Simulation summary

Formula & System & Method & Remark & Minimum energy thermochemically required for the reaction at 0 K [eV] \\
\hline
gas-phase ion-pair formation e⁻ + CoCp(C2H4) → Co(C2H4)⁺ + Cp⁻ + e⁻ & - & PBE0-D3(BJ)//ωB97X-D3(BJ) & not checked against measurements & 8.30 \\
gas-phase dissociative ionization e⁻ + GeMeEt → GeEt + CH3⁺ + 2 e⁻ & - & PBE0-D3(BJ)//ωB97X-D3(BJ) & not checked against measurements & 12.66 \\
the gas-phase dissociative ionization e⁻ + InH(OEt) → InH⁺ + OEt + 2 e⁻ & - & PBE0-D3(BJ)//ωB97X-D3(BJ) & not checked against measurements; a structure keeps a stray imaginary mode & 9.65 \\
gas-phase dissociative electron attachment e⁻ + Ru(EtCp)Et(CO)2 → RuEt(CO)2 + EtCp⁻ & - & ωB97M-V//ωB97X-D3(BJ) & not checked against measurements & 2.08 \\
gas-phase dissociative electron attachment e⁻ + Ir(CO)(PMe3) → Ir(CO)⁻ + PMe3 & - & PBE0-D3(BJ)//ωB97X-D3(BJ) & not checked against measurements; includes a large, rough spin-orbit shift & 1.24 \\
gas-phase DEA reaction WO2H + e⁻ → W(O)H⁻ + O & - & PBE0-D3(BJ)//ωB97X-D3(BJ) & not checked against measurements & 5.87 \\
gas-phase dissociative ionization e⁻ + WOCl4(NCMe) → WOCl4⁺ + MeCN + 2 e⁻ & NCMe: acetonitrile & r2SCAN-D4//ωB97X-D3(BJ) & not checked against measurements & 10.89 \\
electron-impact ion-pair formation from gas-phase SeI3 giving SeI2⁺ and I⁻ & - & ωB97M-V//ωB97X-D3(BJ) & not checked against measurements & 5.80 \\